DFT results

ThC8 (Pmmm) | r2SCAN+rVV10 | net magnetization: 0.00 μ_B/atom
La2NiH6 (P3m1) | HSE06 hybrid DFT | theoretical smallest direct gap: 1.72 eV
antifluorite dirubidium sulfide (Fm-3m) | HSE06 hybrid DFT | theoretical smallest direct gap: 3.38 eV
EuGdLuO4 (Cmc21) | r2SCAN meta-GGA | formation energy per atom: -3.54 eV atom⁻¹
SnPd4Mn3 (I4/mmm) | r2SCAN meta-GGA | atomic volume: 15.7 Å³ per atom
palladium diphosphide (C2/c) | r2SCAN meta-GGA | theoretical electronic band gap: 0.00 eV
CuYBaS3 (Cmcm) | r2SCANh | theoretical electronic band gap: 2.05 eV
antifluorite dilithium telluride (Fm-3m) | DFT (PBEsol) | band gap temperature coefficient near 300 K at fixed lattice: -0.440 meV/K | clamped-ion dielectric permittivity within GGA-PBEsol: 5.1 | static dielectric constant (PBEsol): 8.8 | average polar phonon energy (PBEsol): 40 meV